Simulation summary

formula & symmetry & system & method & remark & C_Q(¹⁴N) [MHz] & N↑ − N↓ in the atom's Voronoi cell [electrons] \\
\hline
wurtzite AlN & No. 186 & pair made of Li at the Al position and B at the Al position (Li_Al–B_Al), charge -1, spin 1/2, about C1 symmetry, nucleus: N with 1 B at 1.60 Å and 2 Al at 1.95 to 1.96 Å, with the most spin & r2SCAN on HSE06 geometries & - & 4.55 & 0.747 \\
hexagonal GaN & - & Nb at the Ga position (Nb_Ga), charge 0, spin 1, about C3v symmetry, nucleus: N with 4 Ga at 1.94 to 1.95 Å, 4.44 Å from the atom with the most spin, mean of 6 alike & r2SCAN on HSE06 geometries & - & -0.11 & 0.003 \\
h-BN & P63/mmc & C on B's site next to a vacancy of B, at the measured lattice, charge 0, spin 1, about Cs symmetry, nucleus: N with 1 C at 1.30 Å and 1 B at 1.45 Å, 2.77 Å from the atom with the most spin & r2SCAN on HSE06 geometries & not fully relaxed & -2.25 & 0.243 \\